DFT results

1. calcium arsenide (space group P-3m1): DFT-PBEsol ΔHf -1.15 eV/atom
2. Bi2Te5 (space group C2/m): DFT (LDA) ΔHf -0.01 eV/atom
3. ordered Hg0.25Zn0.75S0.75Se0.25 (space group P3m1): DFT (LDA) ΔHf -0.68 eV/atom
4. TaWMo2N4 (space group Pmm2): AM05 (remark: doubtful: it includes the strain energy of another functional's geometry) ΔHf -0.60 eV/atom
5. magnesium tetraphosphide (space group P21/c): DFT-r2SCAN ΔHf -0.40 eV/atom
6. Ir4Ga3Ge (space group P4/mmm): DFT-PBEsol ΔHf -0.31 eV/atom
7. TiPdZnAl (space group F-43m): DFT-r2SCAN ΔHf -0.54 eV/atom
8. YBiO2S (space group P3m1): DFT-PBEsol ΔHf -2.13 eV/atom